DFT results

[HSE06] NbN(1 1 0) surface (I41md, #109), slab thickness = 5.1 Å: CBM depth below vacuum = 2.5 eV
[PBEsol] CoPd4Al5(1 0 1) surface (P4/mmm, #123), slab thickness = 8.7 Å: DOS near EF (about ±0.2 eV) = 0.452 states/eV per atom, degree of spin polarisation around EF = 2.87 %, largest single-site spin moment (m_max) = 0.302 μ_B
[MACE-MPA-0 (machine-learned potential)] AgCoF4(0 1 0) surface (Cmmm, #65), slab thickness = 10.9 Å (remark: not the ground state): surface energy σ = 0.1 J/m²
[PBEsol] La2Cu2O5(0 1 0) surface (Pbam, #55), slab thickness = 10.4 Å: workfunction = 4.2 eV
[PBEsol] ordered ScTa0.5Nb0.5O4 (Immm, #71): transverse elastic wave velocity in the polycrystal = 4.025 km s⁻¹, θD^el = 587.7 K
[AM05] ordered In0.125Ga0.875P0.25As0.75 (Cmm2, #35), neutral In-on-Ga antisite defect (In_Ga) (site 1 of 5), 32 atoms per supercell, pure elements as reference (remark: doubtful: it includes the strain energy of another functional's geometry): ΔEf = 0.3 eV
[PBEsol] BiRu2AlO6 (R3, #146), substitutional Ge impurity at the Al site (Ge_Al), 1/4 substitution: energy of substitution = 3.5 eV
[LDA] Al6PAs3Sb2 (P3m1), neutral Al vacancy (site 6 of 6), 48-atom cell: calculated occupied-unoccupied gap = 0.000 eV
[PBEsol] Rh4Ni5(1 0 0) surface (I4/mmm, #139), slab thickness = 15.5 Å: net magnetic moment μ = 0.6 Bohr magnetons per atom
[AM05] MgCd2Zn3S6(10-10) surface (P31m, #157), slab thickness = 11.7 Å: valence band maximum below the vacuum level = 6.1 eV
[optB88-vdW] Nb3CN2 (Cmc21, #36), neutral N-on-C antisite defect (N_C), 24 atoms per supercell, pure elements as reference (remark: doubtful: it includes the strain energy of another functional's geometry): ΔEf = -1.5 eV
[r2SCAN] alpha-PbO2-type SnO2, substitutional As impurity at the O site (As_O), 1/16 substitution: a-axis lattice constant = 4.739 Å, b-axis length = 6.047 Å, unit-cell parameter c = 5.418 Å, avg. dopant–NN distance (3 neighbors) = 2.286 Å, ΔV_atom/V_atom = 8.859 %
[PET-OMAD-S (machine-learned potential)] Zr6GaBi (Pm-3, #200), substitutional Ge impurity at the Ga site (Ge_Ga), 1/4 substitution: energy of substitution = -0.5 eV
[r2SCAN+SOC] ordered Sn0.1Ge0.3Si0.6 (I-4m2, #119), neutral H interstitial (H_i), 30 atoms per supercell, pure elements as reference (remark: doubtful: it includes the strain energy of another functional's geometry): ΔEf = 1.6 eV
[HSE06] Na2NiCrF7 (Imma): net magnetic moment μ = 0.5 Bohr magnetons per atom
[r2SCAN] ordered Mg0.5Cd0.125Zn0.375O (P1, #1), neutral Zn vacancy (V_Zn) (site 2 of 3), 32-atom host supercell: total magnetization of the cell = 2 μ_B, largest single-site spin moment (m_max) = 0.382 μ_B
[PBEsol+DMFT] Cr3Fe(0001) surface (R-3m, #166), slab thickness = 5.6 Å: largest lasting magnetic moment of any d shell in the paramagnetic regime = 2.365 μ_B, largest instantaneous d-electron local moment = 3.094 μ_B
[PBEsol+DMFT] FeRh4(0 0 1) surface (I4/mmm, #139), slab thickness = 9.2 Å (remark: not the ground state): largest lasting magnetic moment of any d shell in the paramagnetic regime = 2.307 μ_B, largest instantaneous d-electron local moment = 2.675 μ_B
[r2SCAN+rVV10] MgZnGe3O8 (Cm, #8), neutral H interstitial (H_i), 26-atom host supercell: calculated largest energy gap near the Fermi level = 3.279 eV, calculated occupied-unoccupied gap = 0.000 eV
[PBEsol] Y3Sc3SiSe3S2 (P1, #1): DOS near EF (about ±0.4 eV) = 0.417 states/eV per atom
[HISS+SOC] HfZr2S3Se3 (R3, #146), free-standing 2D crystal, number of layers: 2: effective mass of electrons = 0.44 m₀
[r2SCAN+rVV10] ferberite (FeWO4) (P2/c), (001) surface, 7.4 Å film (remark: doubtful: it includes the strain energy of another functional's geometry): surface energy σ = 1.3 J/m²
[r2SCAN+SOC] CaIn2Ir4Sn4(0 0 1) surface (I-42m, #121), slab thickness = 9.6 Å (remark: doubtful): DOS near EF (about ±0.2 eV) = 0.537 states/eV per atom
[PBEsol] La2Rh3Ge (R-3m, #166), substitutional In impurity at the Ge site (In_Ge), 1/4 substitution: energy of substitution = 1.0 eV
[mBEEF] Sc10Sn3Sb3 (P31m, #157), substitutional Al impurity at the Sb site (Al_Sb), 1/9 substitution (remark: doubtful: it includes the strain energy of another functional's geometry): energy of substitution = 1.2 eV
[PBEsol] RhPtNiAl3 (P4mm), (110) surface, 6.2 Å film: surface energy σ = 1.7 J/m²
[TM] TaMo2C2 (P4/mbm, #127): volume per atom = 11 Å³ per atom
[AM05] Al2Ga3Sb3Se3 (Pmm2, #25): calculated band gap = 0.3 eV
[HSE06] Cs4RuO4 (I4/m), (100) surface, 12.8 Å film (remark: not the ground state): largest single-site spin moment (m_max) = 1.172 μ_B
[PBEsol] Rb2OsO4 (I-42m, #121): low-frequency dielectric constant = 5
[r2SCAN+SOC] Hf3Ti2In (Cmmm), (010) surface, 6.6 Å film: workfunction = 3.9 eV
[PET-OMAD-S (machine-learned potential)] CaRh3Ge2 (P6/mmm): volume per atom = 17 Å³ per atom